bare W(110) slab, surface W atom (bonded to H and 10 W; level with the adsorbate-free surface's top heavy atom; one of 3 alike) beside reacted Ta(NMe2)5 (split into C8H24N4Ta (on W) and C2H6N (on W)), coverage 0.88 per nm² by r²SCAN ΔSCF on r²SCAN+rVV10 geometries (remark: its lab check passed, but had no case like this; other products may be lower) -> core-level W 4f7/2 binding energy (from the Fermi level, calibrated to one measured line) 31.09 eV, core-level W 4f7/2 binding-energy shift (relative to the substrate's own line) -0.30 eV, initial-state part of the W 4f7/2 shift (relative to the substrate's own line) -0.15 eV, final-state (screening) part of the W 4f7/2 shift (relative to the substrate's own line) -0.15 eV